{"compound": "CuScSrTe₃", "space_group": "P2₁/m, No. 11", "method": "r2SCAN+rVV10", "formation energy per atom [eV/atom]": -1.3}
{"compound": "aluminum antimonide", "space_group": "P6₃/mmc, No. 194", "method": "r2SCAN meta-GGA", "formation energy per atom [eV/atom]": 0.0, "experiment": "AlSb (cubic, F-43m): formation enthalpy = -50.2 kJ/mol (298 K)"}
{"compound": "aluminum nitride", "space_group": "P4₂/mnm, No. 136", "method": "HSE06 hybrid DFT", "remark": "doubtful: it includes the strain energy of another functional's geometry", "formation energy per atom [eV/atom]": -1.5, "experiment": "AlN (P63mc): formation enthalpy = -318 kJ/mol (298.15 K)"}
{"compound": "MoTa₂Nb", "space_group": "F4̄3m, No. 216", "method": "BLYP", "formation energy per atom [eV/atom]": -0.1}
{"compound": "BiScOS₂", "space_group": "Ima2, No. 46", "method": "r2SCAN meta-GGA", "formation energy per atom [eV/atom]": -1.7}
{"compound": "CuTaTi", "space_group": "P4/nmm, No. 129", "method": "DFT-LDA", "remark": "doubtful: it includes the strain energy of another functional's geometry", "formation energy per atom [eV/atom]": -0.1}
{"compound": "CaBaH₂O₂At₂", "space_group": "Cm, No. 8", "method": "DFT-LDA", "formation energy per atom [eV/atom]": -2.0}
{"compound": "LiLa2FeO6", "space_group": "R-3", "method": "r2SCAN+rVV10", "remark": "not the ground state", "formation energy per atom [eV/atom]": -2.8}
{"compound": "Cu7Te", "space_group": "Fm-3m", "method": "PET-MAD-S 1.6 (machine-learned potential)", "formation energy per atom [eV/atom]": 0.2}
{"compound": "KRbH₂Cl₄", "space_group": "I422, No. 97", "method": "DFT (PBEsol)", "formation energy per atom [eV/atom]": -1.3}
{"compound": "AlZnTi", "space_group": "Immm, No. 71", "method": "HSE06 hybrid DFT", "remark": "doubtful: it includes the strain energy of another functional's geometry", "formation energy per atom [eV/atom]": -0.3}
{"compound": "Hf₂YN₃", "space_group": "P3̄m1, No. 164", "method": "vdW-DF2", "formation energy per atom [eV/atom]": -1.8}
{"compound": "SnCdAg₂S₂Se₂", "space_group": "Fmm2, No. 42", "method": "optB86b-vdW", "remark": "doubtful: it includes the strain energy of another functional's geometry", "formation energy per atom [eV/atom]": -0.3}
{"compound": "MoVS₄", "space_group": "Pm, No. 6", "method": "r2SCAN+D3(BJ)", "formation energy per atom [eV/atom]": -1.1}
{"compound": "In₃B₃As₂Sb₄", "space_group": "P3m1, No. 156", "method": "r2SCAN meta-GGA", "formation energy per atom [eV/atom]": 0.2}
{"compound": "Zn₂CdRbCsO₄", "space_group": "Cm, No. 8", "method": "HSE06 hybrid DFT", "formation energy per atom [eV/atom]": -1.3}
{"compound": "Hf₂SrBa₃Se₆S₂", "space_group": "C2, No. 5", "method": "MACE-MPA-0 (machine-learned potential)", "formation energy per atom [eV/atom]": -1.8}
{"compound": "ordered PbSe₀.₂₅Te₀.₇₅", "space_group": "P4/mmm, No. 123", "method": "PET-OMAD-S (machine-learned potential)", "formation energy per atom [eV/atom]": -0.4}
{"compound": "NaAlSnS4", "space_group": "I-4", "method": "r2SCAN+SOC", "formation energy per atom [eV/atom]": -1.0}
{"compound": "Co₄MoZr", "space_group": "F4̄3m, No. 216", "method": "SevenNet-l3i5 (machine-learned potential)", "formation energy per atom [eV/atom]": -0.2}
{"compound": "WVSiGe3", "space_group": "Amm2", "method": "DFT (PBEsol)", "formation energy per atom [eV/atom]": -0.2}
{"compound": "ordered Ru₅Si₀.₅Ge₀.₅", "space_group": "C2/m, No. 12", "method": "AM05", "remark": "doubtful: it includes the strain energy of another functional's geometry", "formation energy per atom [eV/atom]": 0.0}
{"compound": "CaReF6", "space_group": "R-3", "method": "optB88-vdW", "remark": "doubtful: it includes the strain energy of another functional's geometry", "formation energy per atom [eV/atom]": -2.9}
{"compound": "Ti3Pt2Ga", "space_group": "P4/mmm", "method": "PET-OMAD-S (machine-learned potential)", "formation energy per atom [eV/atom]": -0.8}